First-principles data

At the r2SCAN meta-GGA level, C at a (20$\bar{2}$1)[1$\bar{2}$10] STGB in hcp Ru (at interstitial sites, 1.39 atoms nm⁻² of solute) shows a shortest C-Ru distance of 2.05 Å, a Bader charge of the C solute of -0.86 e and an expansion normal to the boundary, relative to the clean one of 0.06 Å. At the PBEsol + Landauer transport level, C at the Σ17 (410)[001] symmetric tilt grain boundary in fcc Cu (at interstitial sites, 1.26 atoms nm⁻² of solute) (remark: the same calculation in r2SCAN missed its lab check on pure metals' clean boundaries; may not be converged) shows a specific resistance added to the clean boundary's of 0.162 fΩ m², a specific resistance of 0.290 fΩ m², a mean electron reflection probability of 24.8 % and a Landauer conductance per area of 0.8570 ×10¹⁵ S/m². According to HSE06 on r2SCAN geometries, a Ga atom (bonded to 4 O; 2.32 Å from the defect) at interstitial H (charge +1; as a hydroxyl; nearest metals Ga at 2.3 Å, Zn at 2.5 Å, Zn at 2.6 Å, Ga at 2.6 Å and Zn at 2.8 Å) in amorphous InGaZnO4 (cooled at 270 K/ps) (remark: such values missed their lab check; a learned potential made the glass; includes a lasting rearrangement of the glass) has a quadrupole coupling C_Q of ⁷¹Ga of 13.0 MHz. At the ωB97M-V/SMD//B3LYP-D4 level, the aqueous oxidation of the Si-H bond of SiH(SiH3)2-H (a cluster model of silicon) by ClO⁻ (3 further explicit waters, etchant at 1 mol/L, an alternative to the lowest path found, one-step oxidation) (remark: this method missed its lab check) shows a Gibbs energy barrier at 25 °C (largest rise from the reactants or any minimum reached first) of 100.2 kJ/mol. At the r2SCAN+rVV10 level, cubic rocksalt (B1) GaN with 4.17% erbium substitution on the cation sublattice (0 GPa, Ga$_{46}$Er$_{2}$N$_{48}$ quasirandom supercell, single configuration) (remark: not checked against measurements) shows a lattice constant a of 4.244 Å. At the r2SCAN+rVV10 level, Ga adatom on a free-standing 1T-HfS$_{2}$ monolayer containing a single top-layer S vacancy (where the adatom comes to rest after approaching the upper face) (remark: the spin state depends on the k-mesh) shows a Hirshfeld moment of Ga of 0.01 μB and a net spin moment of 1 μB. At the r2SCAN+rVV10 level, wurtzite Zn0.67Mg0.33O with S on 2.08% of the anion sites (stress-free, one quasi-random Zn32Mg16O47S cell) shows an effective coordination number of S of 4.0 and a mean bond length of S of 2.250 Å. According to RPBE ΔSCF on r2SCAN+rVV10 geometries, a Si atom (in ClSi; bonded to Cl, and to Ni and 2 Si of the surface) of reacted SiCl2 (split into ClSi (on Ni and Si) and Cl (on Si)) on bare NiSi(010), in the setting Pnma, whose b is the shortest axis (coverage 0.89 per nm²) (remark: not checked against measurements; the thin slab distorts; the surface is metastable, as it has a lower form; other products may be lower) has a core-level Si 2p3/2 binding-energy shift (relative to Si bonded to 2 Cl in gaseous SiCl2, after adding the adsorbate-free surface's work function) of -4.73 eV. At the DFT-LDA level, anatase TiO$_{2}$:Y,V (1 Y and 1 V at Ti sites, 8-formula-unit cell) (lowest-energy configuration found, zero stress) (remark: the same calculation in r2SCAN+rVV10 missed its lab check; functionals give different forms of the rutile cell; these methods wrongly put other TiO2 phases below rutile) shows an energy relative to the rutile phase of -42.5 meV per formula unit. According to ωB97M-V without VV10//ωB97X-D3(BJ), gaseous Cu(OH)(Me-amd) (name: (N,N'-dimethylacetamidinato)(hydroxo)copper) (remark: not checked against measurements) has a mean static electronic polarizability of 14.9 Å³. At the ωB97M-V//r2SCAN+rVV10 level, the reaction O-HfCl(OH)2* + H2O → O-Hf(OH)3* + HCl (co-reactant's ligand exchange; following O-H* + HfCl4 → O-HfCl3* + HCl and then O-HfCl3* + H2O → O-HfCl2(OH)* + HCl and then O-HfCl2(OH)* + H2O → O-HfCl(OH)2* + HCl; the grafted Hf is bonded to one O and one OH of the surface) on α-cristobalite SiO2(101) with 4.9 single silanols per nm² (1.63 nm² cell) (remark: r2SCAN+rVV10 missed its lab check on barriers; the saddle may be that of another motion) shows an activation barrier (from the adsorbed state) of 0.96 eV, a transition-state energy (relative to the separated reactants) of 0.16 eV, a reverse barrier (from the adsorbed products) of 0.09 eV and an overall barrier (largest rise from any state to a later one, desorption included) of 1.18 eV. According to r2SCAN+rVV10//rev-vdW-DF2, the fragmentation of adsorbed CH$_{3}$NH into CH$_{3}$ and NH adspecies on Si-terminated Mo$_{3}$Si(110) (remark: the same calculation in rev-vdW-DF2 missed its lab check) has an activation barrier from the adsorbed reactant of 2.08 eV. According to ωB97M-V//ωB97X-D3(BJ), the dissociation of the gas-phase dimer (InH$_{3}$)2 into two InH$_{3}$ monomers (remark: not checked against measurements) has a bond dissociation energy at 0 K of 0.89 eV. According to ωB97X-D3(BJ), gaseous PHF⁺ (singlet, cation of: fluorohydridophosphorus) has a P-H distance of 1.431 Å, a P-F distance of 1.520 Å and a F-P-H angle of 97 degrees. According to r2SCAN+rVV10, the etch step (*N)2(*NH)SiF + H2O(g) → (*N)(*NH)SiF(OH) + *NH (H2O breaking the Si-N back bond (to *N)) on amorphous Si3N4 with 4.3 NH2 and 4.3 NH per nm² (at the Si that starts bonded to F at 1.61, N at 1.70, N at 1.78 and N at 1.82 Å, whose 1.82 Å bond breaks, 1.16 nm² cell) (remark: not checked against measurements; its edge-sharing tetrahedra may be unusually reactive; one patch of a glass that a learned potential made; one site of one small amorphous model; the surface is metastable, as it has a lower form) has a reaction energy (from the separated reactants to the product) of -2.04 eV. At the r2SCAN meta-GGA level, P at the Σ9 (114)[1-10] symmetric tilt grain boundary in bcc W (substituting on the most compressed W site, one solute atom per 0.85 nm²) (remark: this method missed its lab check) shows a segregation energy from a substitutional site in bulk W (negative if bound) of -2.57 eV. According to r2SCAN ΔSCF, the Sn–O complex (Sn$_{Hf}$–O$_{i}$) in monoclinic hafnium oxide in P2$_{1}$/c, #14 (charge -2, atom: O with 3 Hf at 2.06 to 2.19 Å and 5 O at 2.36 to 2.60 Å, part of the defect) (remark: such values missed their lab check) has a core-level O 1s binding-energy shift (relative to the mean over O's sites in the perfect crystal) of -1.46 eV, an initial-state part of the O 1s shift (relative to the mean over O's sites in the perfect crystal) of -1.30 eV and a final-state (screening) part of the O 1s shift (relative to the mean over O's sites in the perfect crystal) of -0.16 eV. According to PBEsol at r2SCAN's lattice, F incorporated on the O sublattice (F$_{O}$) in monoclinic zirconia in P2$_{1}$/c, #14 (C1-symmetric defect at the 3-fold O site, q = +1) has a mean distance from F to 2 Zr neighbours (for the defect's F) of 2.186 Å. According to PBEsol on r2SCAN+rVV10 geometries, a free-standing HfO$_{2}$ slab (parent phase: tetragonal P42/nmc, orientation: (101), cation layers: 6) (indexed on a 3.6 × 3.6 × 5.2 Å cell, bare, doped with 1 Zr for Hf per 45 Å² cell, dopants in the second cation layer) (remark: not checked against measurements; the doped film is only metastable) has a solution energy (taking up monoclinic ZrO2 and giving off monoclinic HfO2) of -0.045 eV per Zr and a change on doping in the vacuum-level step (face near the dopants minus far face) of 0.00 eV. According to HSE06 hybrid DFT, B incorporated on the Al sublattice (B$_{Al}$) in ordered In$_{0.125}$Al$_{0.875}$N in Cm, #8 (alloy with ordered site occupancy, 4b crystallographic site with 4 adjacent nitrogen atoms, 1.89 Å away on average) has a highest stable charge of 1 e and a lowest stable charge of 0.00 e. According to r2SCAN meta-GGA, an In atom (bonded to 5 O at 2.07 to 2.24 Å) in amorphous oxide of In and Ga in the atomic ratio 3:1 (melt-quench model no. 2, without defects) (remark: such values missed their lab check, which had only other elements; a learned potential made the glass) has a quadrupole coupling C_Q of ¹¹⁵In of 210 MHz and a field-gradient asymmetry η of 0.84. At the PBEsol + Boltzmann transport with a constant mean free path level, Cu1 Li2 Sn2 in I4$_{1}$/amd, #141 (r2SCAN-optimized geometry) (remark: the same calculation in r2SCAN missed its lab check) shows an apparent carrier density from the size of the mean Hall coefficient at 295 K of 1.26 ×10²² cm⁻³ and a Hall mobility at 295 K per nm of mean free path of 2.95 cm²/(V s). According to PBE0-D3(BJ), the gas-phase reaction PEt2 → PEt + Et has a bond dissociation enthalpy at 298 K of 271.3 kJ/mol and a reaction entropy at 298 K and 1 bar of 189 J/(mol K). At the RPBE//rev-vdW-DF2 level, the elementary step Si$_{3}$H$_{8}$* → SiH$_{3}$SiHSiH$_{3}$* + H* on the Si termination of tetragonal MoSi$_{2}$(112) at 12.1 nm⁻² O precoverage (lateral cell area: 1.24 nm²) (remark: the layer has a lower arrangement that the search missed; the surface itself rearranges; may include a further rebuilding of the surface; it binds differently on the clean surface) shows an energy of the transition state less that on the clean surface, both relative to the gas of 0.72 eV.